Q: What does CCSD(T)//ωB97X-D3(BJ) give for the electron-induced heterolytic cleavage LuF₂ → LuF⁺ + F⁻ in the gas phase (remark: not checked against measurements)?
A: The thermochemical threshold at 0 K is 9.50 eV.

Q: What does HSE06 hybrid DFT give for molecular N₂ trapped interstitially in an amorphous In/Ga/Zn oxide, In:Ga:Zn = 4:2:3 (adjacent to a void, where the charge 0 state is an N₂ molecule with one N bound to In (2.48 Å) and one bound to no metal, Fermi energy at the conduction band edge, relative to gaseous N₂) (remark: a learned potential made the glass; not checked against measurements; without dispersion; one site in one model)?
A: The formation energy of the defect in the 0 charge state is 1.33 eV.

Task: estimate the r2SCAN meta-GGA result for an In atom (bonded to 5 O; to 6 O without the defect; 3.67 Å from the defect) at interstitial H (charge -1; as a hydroxyl; nearest metals Ga at 2.5 Å, Ga at 2.7 Å, In at 2.7 Å, Zn at 2.7 Å and Ga at 2.8 Å) in amorphous form of InGaZnO₄ (remark: such values missed their lab check, which had only other elements; a learned potential made the glass; it may ionize in a larger cell; metals trap two of the electrons, and in HSE06 such forms are almost never as stable as charge +1; includes a lasting rearrangement of the glass).
Answer: QCC C_Q for In-115 314 MHz and EFG asymmetry parameter η 0.67

Q: What does DD-RSH-CAM give for Si-site Sn (Sn_{Si}) in β-Si₃N₄ (remark: this charge state isn't settled)?
A: The nearest-neighbour Sn–N distance, charge state -4 is 2.10 Å and the magnitude of the Sn displacement from its lattice site for defect charge -4 is 1.71 Å.

Q: What does ωB97X-D3(BJ) give for the association complex formed by IrF₆ and BCl₃ in the gas phase before they exchange ligands to yield IrClF₅ and BCl₂F (S = 3/2)?
A: The Ir–F separation for the bond that undergoes scission in the reaction is 2.13 Å, the Mayer bond order for the iridium–fluorine bond that undergoes cleavage in the reaction is 0.25, the B–Cl separation for the bond that undergoes scission in the reaction is 1.88 Å, the Mayer bond order for the boron–chlorine bond that undergoes cleavage in the reaction is 0.92, the iridium–chlorine distance for the bond that the reaction forms is 3.78 Å and the Mayer bond order of the Ir–Cl bond formed in the reaction is 0.00.

Q: What does r2SCAN ΔSCF on HSE06 geometries give for an O atom (bonded to 1 H at 0.96 Å and 1 Si at 1.64 Å with an angle of 112°; bonded to the added H; 2.0 Å into the amorphous SiO2 from the interface) at interstitial H (charge +1; 2.2 Å into the amorphous SiO2 from the interface) in a stack of monoclinic HfO₂(001)/amorphous SiO₂ stack (remark: atoms' shifts narrowly missed their lab check; one small model of the interface; includes a wider rearrangement of the stack; includes this model's interface dipole)?
A: The ΔEB(O 1s) relative to the average inside defect-free monoclinic HfO₂ is 2.18 eV.

Q: What does HSE06 (relaxed in HSE06) give for amorphous indium gallium zinc oxide (In:Ga:Zn = 10:1:1 in atomic ratio) with interstitial oxygen (site forming a peroxide in charge state 0, one O bonded to Ga (1.87 Å) and In (2.24 Å), the other to two In (2.21 and 2.30 Å)) (remark: a learned potential made the glass; not checked against measurements, and a related check on crystals missed; the RPA puts such levels lower in energy; one site in one model)?
A: The transition level (−2/0) below Ec is 0.34 eV.

Q: What does DFT (PBEsol) give for Lu-substituted wurtzite Al₀.₇₅Sc₀.₂₅N (8.33% cation-site substitution) (σ = 0, single SQS configuration, Al₃₂Sc₁₂Lu₄N₄₈) (remark: the same calculation in r2SCAN+rVV10 missed its lab check)?
A: The thickness coupling coefficient kt² is 21.0 %.

Q: What does PW6B95-D3(BJ)//ωB97X-D3(BJ) give for an intermediate of the gas-phase silylation Ir(CH2CHCH2)(CO)3 + SiH4 → Ir(SiH3)(CO)3 + CH3CHCH2 (singlet, whose only reacting bonds are the old Ir-C and the new Ir-Si) (remark: not checked against measurements)?
A: The H(298 K) − ΣH(free reactants, 298 K) is -29.9 kJ/mol.

Task: estimate the HSE06 on r2SCAN geometries result for an O atom (bonded to 2 In and 1 Ga; 3.48 Å from the defect) at interstitial H (charge +1; as a hydroxyl; nearest metals Zn at 2.6 Å, In at 2.6 Å, In at 2.6 Å, Zn at 3.0 Å and Ga at 3.0 Å) in In-Ga-Zn oxide (amorphous, 2:1:1 metal atomic ratio) (remark: such values missed their lab check; a learned potential made the glass).
Answer: nuclear quadrupole coupling constant C_Q of ¹⁷O 5.31 MHz

Q: What does r2SCAN+rVV10//rev-vdW-DF2 give for the reaction TiF4* → TiF3* + F* on Al-terminated γ-TiAl(110) (remark: this method puts whole depositions too far uphill; the energy of spin polarization is rev-vdW-DF2's; the slab's lower magnetic state isn't used)?
A: The ΔE_rxn (species adsorbed separately) is 1.01 eV.

Q: What does rev-vdW-DF2 on r2SCAN+rVV10 geometries give for the reaction Si-O + NH3 → Si-NH2 + H-O of one molecule with one Si-O bond in amorphous SiO2 (at one 1.63 Å bond picked as typical, with the attacked Si bonded to 4 O, and the leaving O to 2 Si at an angle of 125° to the bond) (remark: the same calculation in r2SCAN+rVV10 missed its lab check on reaction energies; a learned potential made the glass; other bonds change too)?
A: The reaction energy relative to the gas-phase molecule and the pristine glass (negative = exothermic) is 0.91 eV.

Task: estimate the LDA + Landauer transport result for RuAl (CsCl structure) Σ3 (111)[11̄0] STGB containing Mn substituted for Ru (solute coverage of 6.49 nm⁻²) (remark: the same calculation in r2SCAN missed its lab check on pure metals' clean boundaries; the functionals differ widely on the added resistance; what a magnetic solute adds depends strongly on the functional; may not be converged).
Answer: change in specific resistance relative to the clean grain boundary 0.32 fΩ m², specific resistance 1.81 fΩ m², ⟨R⟩, average electron reflection probability 71.5 % and specific Landauer conductance (per unit area) 0.3950 ×10¹⁵ S/m²

Q: What does r2SCAN with HSE06 band edges give for a Cu interstitial defect (Cuᵢ) in ordered Hf₀.₅Zr₀.₅O₂ (space group #2) (chemically ordered alloy) (remark: a lower state may be missing; such peaks were too low in GaN)?
A: The vertical emission energy for radiative electron capture by the +2 state is 1.72 eV.

Task: estimate the r2SCAN meta-GGA result for a Zn atom (bonded to 4 O; 2.91 Å from the defect) at an O vacancy holding one H (charge -1; as H on metal; the missing O was bonded to 1 Ga and 2 Zn; nearest metals Zn at 1.6 Å, Zn at 1.9 Å, Ga at 2.0 Å, Zn at 2.9 Å and Ga at 3.3 Å) in In-Ga-Zn oxide (amorphous, 1:1:2 metal atomic ratio) (remark: not checked against measurements; a learned potential made the glass; it may ionize in a larger cell; metals trap two of the electrons, and in HSE06 such forms are almost never as stable as charge +1; without the cell's charged background, about 0.2 eV higher per unit of positive charge; with the core hole its sign may differ).
Answer: initial-state Zn 1s core-level binding energy shift relative to the Zn average in the defect-free film -0.22 eV and Zn 1s binding energy shift in the initial-state approximation, relative to the same atom without the defect -0.21 eV

Q: What does RPBE-D3//r2SCAN+rVV10 give for (3-aminopropyl)triethoxysilane adsorbed on hydroxylated monoclinic ZrO2(-111), with 4.5 bridging OH per nm² (adsorbed without dissociation, 0.75/nm²) (remark: not checked against measurements; a bond of the surface opens)?
A: The electronic adsorption energy ΔE_ads, exothermic negative is -2.06 eV.

Task: estimate the RPBE//rev-vdW-DF2 result for the reaction NH2* + O* → NH* + OH* on Si-terminated hexagonal MoSi2(10-11) (remark: not checked against measurements).
Answer: ΔE_rxn (species adsorbed separately) 0.55 eV

Task: estimate the r2SCAN+rVV10//rev-vdW-DF2 result for the reaction Mo(NH)I2* + H* → Mo(NH)I* + HI* on Mo/N-terminated β-Mo2N(001) (remark: this method puts whole depositions too far uphill; the program warned about an electronic state).
Answer: ΔE_rxn (species adsorbed separately) 2.03 eV

Q: What does rev-vdW-DF2 give for CHCHCHC* → CCHCHC* + H* on Ni(111)?
A: The carbon-hydrogen distance in the activated complex (bond being broken) is 1.60 Å, the magnitude of the imaginary vibrational wavenumber at the saddle point, slab kept rigid is 881 cm-1, the net Bader charge of the adsorbate at the transition state is -0.87 e and the ZPVE correction to the forward barrier height is -0.13 eV.

Q: What does r2SCAN + harmonic transition-state theory give for a-Al₂O₃/a-In₃GaZn₂O₈ interface with a nearby oxygen vacancy (0.6 Å into the amorphous In3GaZn2O8 from interface 2, total charge +2, reaction: H in the O vacancy + H on a nearby anion → the vacancy + H2) (remark: one path at one site in one model; a doubtful saddle; no saddle lies above both ends; the reactants have a lower arrangement; only H's modes are counted; no tunnelling; not checked against measurements)?
A: The factor by which the forward reaction is faster with hydrogen than with deuterium at 125 °C is 1.6 and the factor by which the forward reaction is faster with hydrogen than with deuterium at 400 °C is 1.2.

Q: What does PBEsol ΔSCF on r2SCAN+rVV10 geometries give for a Cl atom (in Cl2P; bonded to P, and to Ir of the surface) of reacted PCl3 (split into Cl2P (on Ir and O) and Cl (on Ir)) on Ir(111)-(2×2)-O (θ = 1/4, fcc sites) (at a coverage of 0.98/nm²) (remark: not checked against measurements; other products may be lower)?
A: The Cl 2p3/2 core-electron binding energy shift (ΔCEBE) relative to Cl bound to P in an isolated PCl₃ molecule once the adsorbate-free substrate's work function is added is -1.72 eV.

Task: estimate the r2SCAN meta-GGA result for a gallium dangling bond back-bonded to three arsenic atoms near the interface of HfO₂ with the (110) surface of GaAs (0.9 Å into the GaAs from interface 2, lower (110) face of GaAs against HfO₂) (remark: one site in one model; the same calculation in HSE06 failed its lab check on Si and SiC).
Answer: defect transition level (+1/0) above EV of GaAs 0.81 eV

Task: estimate the r2SCAN with HSE06 band edges + a hydrogenic model with r2SCAN's band mass result for Ga-site Be (Be_{Ga}) in ZB GaAs (at the chemical-potential limit giving the lowest formation energy, Δμ(Be) = -0.1 eV, Δμ(Ga) = -0.6 eV (elemental references)) (remark: not checked against measurements).
Answer: formation energy at the VBM for charge state 0 0.46 eV

Task: estimate the RPBE result for the Σ3 (110) twist grain boundary in fcc Ag (remark: not checked against measurements; a lower structure may exist; the work of separation may be too high; the cut leaves faces that lie above the crystal's plain ones).
Answer: work of separation (W_sep) 1.05 J/m²

Q: What does LC-ωPBE-D3(BJ)/SMD//B3LYP-D4 give for the aqueous cleavage of the Si-N bond of Si(NHSiH3)2(OH)-NHSiH3 (a cluster model of silicon nitride) by water (3 further explicit waters, in pure water, direct path with no adduct) (remark: this method missed its lab check; ωB97M-V's Si-N barriers are far below those from measured etch rates)?
A: The effective activation Gibbs energy at 25 °C (maximum rise above the lowest preceding minimum, reactants included) is 101.8 kJ/mol and the common logarithm of the transition-state theory (TST) rate per bond per second in pure water at 25 °C is -5.0.

Q: What does r2SCAN with HSE06 band edges give for Cu-site Sb (Sb_{Cu}) in Cu2 O1 (space group #224) (remark: a charge may not be stable)?
A: The lowest stable charge state q is -2 e.

Q: What does transition-state theory on ωB97M-V//r2SCAN+rVV10 give for the reaction Hthd → thd* + H* (by O-H scission; Hthd = 2,2,6,6-tetramethyl-3,5-heptanedione (enol)) on amorphous HfO2 with 6.7 OH per nm² (2.39 nm² cell, gas at 10 Pa) (remark: r2SCAN+rVV10 missed its lab check on sticking probabilities; a lower path may exist; an unconfirmed saddle; one patch of a glass that a learned potential made; other bonds change too; the product can fall back, so it assumes a further step that takes 1 s; with estimated vibrations)?
A: The log10(net TOF / s⁻¹) at 150 °C, without competing reactions is 0.8, the log10(net TOF / s⁻¹) at 250 °C, without competing reactions is 0.6, the log10(net TOF / s⁻¹) at 350 °C, without competing reactions is -0.6 and the log10(net TOF / s⁻¹) at 450 °C, without competing reactions is -2.5.

Task: estimate the B3LYP-D4/C-PCM with no outer waters result for the [Bi(C₂H₃N₃)(OH)(H₂O)₄]2+ cation in aqueous media (pentagonal pyramidal, singlet, ligand bound by 1 ring N, protonated at ring N; ligand, in any protonation state: 1,2,4-triazole).
Answer: bond distance from Bi to the endocyclic N atom of the ligand 2.520 Å, bismuth–hydroxide bond length 2.111 Å, shortest Bi–O(water) distance 2.475 Å and greatest bismuth–oxygen bond length to an aqua ligand 2.586 Å

Task: estimate the PBEsol on r2SCAN+rVV10 geometries result for an unsupported 6-cation-layer (001) slab cleaved from ferroelectric o-HfO₂ (Pca21) (polar axis ∥ c, per 1×2 cell of 52 Å²: 2 OH⁻ on the positive face, 2 H⁺ on the negative face, 2 Nd-for-Hf substitutions, 1 O vacancy, with Nd in the surface cation layer at the negative end of the polarization) (remark: the same calculation in r2SCAN+rVV10 missed its lab check; the doped film is only metastable with the dopants in the middle).
Answer: segregation energy from the film's middle (negative if favorable) -0.532 eV per Nd

Task: estimate the harmonic transition-state theory on RPBE//rev-vdW-DF2 result for Al(CH₃CH(CH₂)CH₃)Cl₂* → AlCl₂* + CH₃CH(CH₂)CH₃* on IrAl(110) (mixed Al/Ir termination) (remark: an earlier saddle may be higher).
Answer: base-10 logarithm of the forward reaction rate constant in s⁻¹ at 200 °C 10.8, base-10 logarithm of the forward reaction rate constant in s⁻¹ at 300 °C 11.1, base-10 logarithm of the forward reaction rate constant in s⁻¹ at 400 °C 11.2, log10 of the backward rate constant in site⁻¹ s⁻¹ at 300 °C and unit coverages 8.0 and log10 of the reactive sticking coefficient at 300 °C -0.9

Task: estimate the r2SCAN-D4//ωB97X-D3(BJ) result for the gas-phase dissociative ionization e⁻ + Si(OMe)(OEt) → Si(OMe) + OEt⁺ (rearranged) + 2 e⁻ (remark: not checked against measurements).
Answer: thermochemical threshold at 0 K 10.93 eV

Q: What does RPBE give for a Sb–H defect pair (Sb_{Ge}–Hᵢ) in Ge-I (trigonal C_3v center with net charge 0, cell parameters taken from experiment) (remark: the cell may be too small)?
A: The H–Ge bond length at the defect (64-site supercell, single k-point) is 1.616 Å.